## ZnO, Ag replacing Zn, charge +1, spin 1, about Cs symmetry, nucleus: Zn with 4 O at 1.95 to 2.01 Å, 3.41 Å from the atom with the most spin, mean of 2 alike
HSE06 results
remark: the isotropic part lacks core polarization
principal component of A(⁶⁷Zn) with the smallest absolute value: -5.03 MHz
middle ⁶⁷Zn A-tensor principal value (ordered by magnitude): -5.47 MHz
principal component of A(⁶⁷Zn) with the largest absolute value: -7.14 MHz